r2SCAN meta-GGA gives Ir5Mo4Mg(110) (P4/mmm) (7.8 Å film) a surface energy γ of 3.07 J m-2.
r2SCAN meta-GGA gives Au2CoLa5(010) (Pbam) (18.6 Å film) a surface energy γ of 0.83 J m-2.
r2SCAN+SOC gives the (11-20) surface of Nb3MoAl2C2 (P3m1) (7.7 Å film) (remark: doubtful: it includes the strain energy of another functional's geometry) a surface energy γ of 2.68 J m-2.
HSE06 hybrid DFT gives the (11-20) surface of In5N3P2 (R3m) (5.6 Å film) (remark: doubtful: it includes the strain energy of another functional's geometry) a surface energy γ of 0.76 J m-2.
r2SCAN meta-GGA gives AlIrMn2(110) (F-43m) (8.3 Å film) a surface energy γ of 1.83 J m-2.
HSE06 hybrid DFT gives KFrCl2(11-20) (R-3m) (9.3 Å film) a surface energy γ of 0.19 J m-2.
r2SCAN meta-GGA gives the (001) surface of IrBiP (P21/c) (11.7 Å film) a surface energy γ of 1.16 J m-2.
r2SCAN meta-GGA gives Sn2V(11-20) (P6_422) (11.3 Å film) (remark: doubtful: the cells may be in different spin or electronic states, so their differences needn't come from the stated change) a surface energy γ of 0.61 J m-2.
MACE-MPA-0 (machine-learned potential) gives Co3Rh(110) (P4/mmm) (3.6 Å film) a surface energy γ of 2.37 J m-2.
r2SCAN+rVV10 predicts that Mn5MoV4(101) (P4/mmm) (11.2 Å film) (remark: doubtful: it includes the strain energy of another functional's geometry) has a surface energy γ of 3.99 J m-2.
DFT (PBEsol) predicts that the (110) surface of VNi2Zn (P4/mmm) (9.0 Å film) has a surface energy γ of 2.45 J m-2.
DFT-LDA predicts that MoTiN2(10-10) (P-3m1) (9.8 Å film) (remark: doubtful: it includes the strain energy of another functional's geometry) has a surface energy γ of 2.37 J m-2.
r2SCAN meta-GGA gives MoW2Nb2(110) (Fmm2) (6.5 Å film) a surface energy γ of 3.26 J m-2.
PET-OMat-S (machine-learned potential) predicts that MnMgP(100) (P4/nmm) (3.7 Å film) has a surface energy γ of 1.18 J m-2.
PET-OMAD-S (machine-learned potential) predicts that Zn4AgBa5(110) (P4/mmm) (5.7 Å film) has a surface energy γ of 0.32 J m-2.
r2SCAN meta-GGA predicts that Heusler GaNi2Sc(110) (8.4 Å film) has a surface energy γ of 1.47 J m-2.
PET-MAD-S 1.6 (machine-learned potential) predicts that YPo(001) (Fm-3m) (15.6 Å film) has a surface energy γ of 0.06 J m-2.
BEEF-vdW gives the (110) surface of TiMnRhGe (F-43m) (10.5 Å film) (remark: doubtful: it includes the strain energy of another functional's geometry) a surface energy γ of 1.86 J m-2.
r2SCAN meta-GGA gives caesium selenide(010) (Fdd2) (9.6 Å film) a surface energy γ of 0.09 J m-2.
PET-OMat-S (machine-learned potential) predicts that the (100) surface of Sr2MgIn2 (P4/mbm) (11.9 Å film) has a surface energy γ of 0.52 J m-2.
DFT (PBEsol) predicts that the (11-20) surface of Co4ZnGa3 (R-3m) (6.0 Å film) has a surface energy γ of 2.00 J m-2.
DFT-LDA gives SnNiCoZr(110) (F-43m) (8.8 Å film) (remark: doubtful: it includes the strain energy of another functional's geometry) a surface energy γ of 1.75 J m-2.
DFT (PBEsol) predicts that ordered AlAs0.5Sb0.5(010) (R-3m) (9.5 Å film) has a surface energy γ of 0.78 J m-2.
r2SCAN meta-GGA gives L12 Pt3Cr(311) (4.7 Å film) (remark: doubtful: it includes the strain energy of another functional's geometry) a surface energy γ of 2.16 J m-2.